According to r²SCAN, off-center H_Al in zirconium trialuminide in I4/mmm, #139 (Al 4c site, D0_23 structure) (remark: not checked against measurements) has a formation energy relative to that of H's most stable site (extreme Al-rich limit, where a native defect costs no energy) of 1.78 eV, a formation energy relative to that of H's most stable site (extreme Zr-rich limit, where a native defect costs no energy) of 0.75 eV and a formation energy relative to that of H's most stable site (chemical potentials midway between their two extremes) of 1.21 eV.